Calculated properties

According to r²SCAN, Sr2SnS3F2 (space group Pnma) (at 300 K) has a median phonon mean free path for heat conduction of 27 nm, a median velocity of the phonons responsible for heat conduction of 2.4 km s⁻¹ and a median relaxation time of heat-carrying phonons of 8.8 ps. According to r²SCAN, Mg2C3 (space group C2/m) (at 600 K) has an intragrain lattice thermal conductivity along a for a grain size of 100 nm of 5.8 W/(m·K), a b-axis lattice thermal conductivity of a single 100 nm grain of 4.8 W/(m·K) and a grain-interior phonon thermal conductivity parallel to c at 100 nm grain size of 5.5 W/(m·K). According to r²SCAN, orthorhombic barium indate (space group Ima2, #46) has a powder d_eff of 1.56 pm/V, a maximum SHG coefficient d for parallel pump and harmonic polarizations of 2.61 pm/V and a Miller's rule coefficient Δ of 0.049 pm/V. According to r²SCAN+rVV10, monoclinic PdSiS3 (space group C2/m, #12) (at a temperature of 600 K) has a lattice contribution to the thermal conductivity parallel to a of 0.69 W/(m·K), a LTC along the b-axis of 23 W/(m·K) and a lattice thermal conductivity along [001] of 0.96 W/(m·K). According to r²SCAN+U and HSE06, triclinic Mn3Fe4V6O24 (space group P-1, #2) has a highest polar LO phonon frequency of 1011 cm-1. According to r²SCAN, orthorhombic CaLaSn2 (space group Amm2, #38) has an electron-phonon coupling strength of 0.46, a percentage of the electron-phonon coupling constant λ from the three lowest branches of 30 %, a superconducting critical temperature Tc of 0.57 K, a Tc (anisotropic) of 0.68 K, a Tc^McMillan of 0.65 K and an Allen-Dynes superconducting critical temperature of 0.66 K. At the r²SCAN + spin-orbit coupling level, electrons in Bi6TeO12 (space group R-3) shows a maximum power factor divided by relaxation time at room temperature of 16 ×10¹⁰ W/(m K² s), a maximum power factor divided by relaxation time at 600 K of 25 ×10¹⁰ W/(m K² s) and a maximum power factor divided by relaxation time at 900 K of 29 ×10¹⁰ W/(m K² s). At the r²SCAN level, CuCd2GaS4 (space group Cm) shows a computed energy gap of 0.28 eV. At the r²SCAN level, tetragonal cadmium oxide (space group I4/mcm, #140) shows an average phonon frequency ⟨ω⟩ of 240 cm-1, a Debye temp. (from avg. phonon frequency) of 461 K, a widest gap in the phonon density of states of 0 cm-1, a zero-point vibrational energy (ZPVE) of 44.7 meV atom⁻¹ and a gravimetric heat capacity at constant volume (298 K) of 0.339 J/(g K). In experiments on CdO (Fm-3m), the Debye temperature is 450 K. According to r²SCAN, MgTiIr2 (space group Fm-3m) (at 300 K) has a median phonon mean free path for heat conduction of 140 nm, a median velocity of the phonons responsible for heat conduction of 2.7 km s⁻¹ and a median relaxation time of heat-carrying phonons of 54 ps. According to r²SCAN+rVV10 and r²SCAN, monoclinic InSbSe (space group Cm, #8) has a single-crystal elastic constant C44 of 14.0 GPa, a single-crystal elastic constant C55 of 10.5 GPa, a single-crystal elastic constant C66 of 9.6 GPa, a single-crystal elastic constant C15 of 2.0 GPa, a single-crystal elastic constant C25 of -4.3 GPa and a single-crystal elastic constant C35 of -6.1 GPa. At the r²SCAN level, monoclinic iridium diphosphide (space group P2_1/c, #14) (at a temperature of 600 K) shows a median phonon mean free path for heat conduction of 130 nm, a median velocity of the phonons responsible for heat conduction of 3.5 km s⁻¹ and a median relaxation time of heat-carrying phonons of 33 ps. At the HSE06 + spin-orbit coupling level, holes in 1T-HfTe2 (space group P-3m1) shows a thermopower S with 1e+18 carriers/cm³ at 600 K of -36 μV/K, a thermopower S with 1e+19 carriers/cm³ at 600 K of -35 μV/K, a thermopower S with 1e+20 carriers/cm³ at 600 K of -24 μV/K and a thermopower S with 1e+21 carriers/cm³ at 600 K of 26 μV/K. At the r²SCAN+U and HSE06 level, Cu2NiO3 (space group Pmmn) shows a frequency of the strongest IR mode of 459 cm-1, an IR intensity of the most intense mode of 1185 km/mol, a summed IR intensity ΣI_IR of 2928 km/mol and a highest polar LO phonon frequency of 623 cm-1. According to HSE06 + spin-orbit coupling, rhombohedral Ta2Ru3Sn2 (space group R3m, #160) has a thermopower S (undoped, a direction, 600 K) of -182 μV/K, a thermopower S (undoped, a direction, 900 K) of -13 μV/K, an undoped c-axis Seebeck coefficient at 600 K of -313 μV/K and an undoped c-axis Seebeck coefficient at 900 K of -210 μV/K. At the HSE level, orthorhombic TlFeO3 (space group Pnma, #62) shows an ε∞ of 6.56, a refraction index of 2.56, an optical birefringence of 0.088, a normal-incidence reflectance below the band gap of 0.192 and an electronic polarizability of 8.87 Å³ per formula unit.